crystal & symmetry & case & method & surface energy σ [J/m^2] \\
\hline
orthorhombic HfTiGe$_2$Si$_2$(110) surface & #22 & 4.3 Å thick layer & PBEsol & 1.45 \\